Computed values

formula	symmetry	system	method	remark	result
InMnF3	C2/m	(100) surface, 21.6 Å film	DFT (PBEsol)	not the ground state	electron affinity 3.00 eV
B2C2Ca	No. 140	substitutional yttrium on the calcium site (YCa), 1 in 8	r2SCAN meta-GGA	-	unit cell dimension a 5.343 angstrom; c-axis length 7.350 angstrom; average distance from the dopant site to its 16 nearest neighbors 2.721 angstrom; change in average atomic volume -0.673 %